{"formula": "HfCl₄/amorphous SiO₂ adsorption system, dried surface with strained, exposed silicon and 1.4 free OH per nm²", "case": "molecular adsorption, coverage 0.69 nm⁻²", "xc": "RPA+rSE@PBEsol//r2SCAN+rVV10", "remark": "not checked against measurements; one small patch, and a learned potential made the glass; the surface is metastable, as it has a lower form; at best metastable, as a reacted form is lower in r2SCAN+rVV10", "energy of adsorption, negative when adsorption is favorable [eV]": -1.22}
{"formula": "O₂ adsorbate on hexagonal La₂O₃(0001) bearing 10.0 OH per nm² from hydroxylation", "case": "molecular adsorption, coverage 0.83 nm⁻²", "xc": "rev-vdW-DF2//r2SCAN+rVV10", "remark": "not checked against measurements; one of several forms of this termination; the surface is metastable, as it has a lower form", "energy of adsorption, negative when adsorption is favorable [eV]": -0.19}
{"formula": "SiH₃(NiPr₂) adsorbate on a fluorinated m-HfO₂(-111) slab, 18.3 F atoms/nm²", "case": "molecular adsorption, coverage 0.76 nm⁻²", "xc": "rev-vdW-DF2//r2SCAN+rVV10", "remark": "not checked against measurements; the surface is metastable, as it has a lower form; a bond of the surface opens", "energy of adsorption, negative when adsorption is favorable [eV]": -0.75}
{"formula": "SnCl4 adsorbed on bare CoSi2(111), ending in a Si-Co-Si trilayer", "case": "coverage 0.91 per nm², intact", "xc": "r2SCAN+rVV10", "remark": "not checked against measurements; partly dissociated, with a bond stretched by over 18%; at best metastable, as a reacted form is lower in r2SCAN+rVV10", "energy of adsorption, negative when adsorption is favorable [eV]": -1.84}
{"formula": "AlClF2 adsorbed on Al/Ni-terminated NiAl(110)", "xc": "optB88-vdW//rev-vdW-DF2", "remark": "the same calculation in rev-vdW-DF2 missed its lab check", "Ead (negative = bound) [eV]": -1.97, "formation energy referenced to solid Al and gas-phase HCl, HF and H₂ [eV]": -5.78}
{"formula": "(3-aminopropyl)triethoxysilane adsorbed on 4H-SiC(0001), with one OH on each top Si atom", "case": "coverage 0.56 per nm², intact", "xc": "ωB97M-V//r2SCAN+rVV10", "remark": "not checked against measurements; an idealized termination", "energy of adsorption, negative when adsorption is favorable [eV]": -1.24}
{"formula": "CHCCCH adsorbed on Ru(10-15)", "xc": "r2SCAN+rVV10//rev-vdW-DF2", "remark": "the same calculation in rev-vdW-DF2 missed its lab check", "Ead (negative = bound) [eV]": -5.39, "ΔE_form (ref. CH₄(g) and H₂(g)) [eV]": 4.34}
{"formula": "tBuNH2 adsorbed on fluorinated α-Al2O3(0001), with 15.3 bridging F per nm²", "case": "coverage 0.73 per nm², intact", "xc": "rev-vdW-DF2//r2SCAN+rVV10", "remark": "not checked against measurements", "energy of adsorption, negative when adsorption is favorable [eV]": -0.32}
{"formula": "HCOOH* on rutile TiO₂(110) chlorinated with 2.6 on-top and 2.6 bridging Cl per nm²", "case": "molecular adsorption, coverage 0.87 nm⁻²", "xc": "HSE06-D3//r2SCAN+rVV10", "remark": "not checked against measurements; depends on the slab's thickness", "energy of adsorption, negative when adsorption is favorable [eV]": -1.45}
{"formula": "Co(tmeda)Cl2 adsorbed on Co/Si-terminated CoSi(100) precovered with 14.1 Si per nm²", "case": "1.56 nm² cell, tmeda: tetramethylethylenediamine", "xc": "optB88-vdW//rev-vdW-DF2", "remark": "the same calculation in rev-vdW-DF2 missed its lab check on clean surfaces; the surface itself rearranges; an adsorbed state may be short-lived", "Ead (negative = bound) [eV]": -2.28}
{"formula": "AlCl₃ on NH₂/NH-covered amorphous Si₃N₄ (4.3 and 4.3 per nm², respectively)", "case": "molecular adsorption, coverage 0.86 nm⁻²", "xc": "RPA+rSE@PBEsol//r2SCAN+rVV10", "remark": "not checked against measurements; one small patch, and a learned potential made the glass; counts from the monomer, though the vapour can be largely dimers; the surface is metastable, as it has a lower form", "energy of adsorption, negative when adsorption is favorable [eV]": -2.43}
{"formula": "trisilylamine adsorbed on bare TiN(111), ending in Ti", "case": "molecular adsorption, coverage 1.08 nm⁻²", "xc": "r2SCAN+rVV10", "remark": "this method missed its lab check; may include a change of the slab's magnetic state; the slab's magnetism is unchecked; the slab's magnetism is probably much exaggerated; at best metastable, as a reacted form is lower in r2SCAN+rVV10", "energy of adsorption, negative when adsorption is favorable [eV]": -6.75}